DFT results

LaMnZn2 [P4/mmm], -2.25% biaxial strain in the (001) plane / PBEsol / theoretical band gap: 0.00 eV
ZnTiIr2 [#225], -2.4% biaxial strain parallel to (111) / r²SCAN / volume: 13.6 Å³ per atom
CoCuSi2As2 [#160] / SevenNet-l3i5 (machine-learned potential) / shear modulus (Hill average): 23.50 GPa / Young's modulus (Hill average): 66.58 GPa / elastic constant C11: 197.4 GPa / elastic constant C12: 125.8 GPa / elastic constant C13: 108.2 GPa / elastic constant C33: 146.1 GPa
LiAu2CuSe2 [#187], using the LiAg2CuSe2 cell parameters / PBEsol / mean distance to the nearest neighbour: 2.663 Å / mean distance from the Au site to its 14 nearest neighbours: 2.927 Å
AuCoIn [P63/mmc] / revPBE / net magnetic moment: 0.29 μB per atom
CoNiCu2 [P3m1] / PET-OMat-S (machine-learned potential) / shear modulus (Hill average): 68.17 GPa / Young's modulus (Hill average): 180.0 GPa / elastic constant C11: 277.1 GPa / elastic constant C12: 133.0 GPa / elastic constant C13: 95.32 GPa / elastic constant C33: 303.3 GPa
CoPtGeSi [#6], +0.75% biaxial strain parallel to (001) / PBE / density of states within about 0.2 eV of the Fermi level: 0.235 states/eV per atom / energy relative to the unstrained cell: 1.355 meV/atom / mean in-plane stress, positive in tension: 2.046 GPa
PtPdSe2S2 [#14], +1.6% biaxial strain parallel to (001) / PBEsol / longest distance from Pd to its first shell of neighbours: 2.423 Å / strain normal to the (001) plane: -0.401 %